Q: What does r²SCAN give for tetragonal Al4Ni5Ti [P4/mmm, tetragonal] (at the lattice parameters of ScNi5Al4)?
A: The calculated electronic band gap is 0.0 eV.

Task: estimate the GGA-PBEsol result for hexagonal Sn2Rh3Ba [P6/mmm, hexagonal].
Answer: G_H 64.24 GPa, E_VRH 163.2 GPa, C11 177.0 GPa, C12 52.17 GPa, C13 98.96 GPa and C33 258.3 GPa

Task: estimate the GGA-PBEsol result for tetragonal GaYO2S [P4mm, tetragonal].
Answer: E_f -2.4 eV/atom

Q: What does GGA-PBEsol give for monoclinic Rb4H4TeS3 [Cm, monoclinic] (remark: without LO-TO splitting)?
A: The highest-frequency Γ mode without LO–TO splitting is 3957 cm^-1.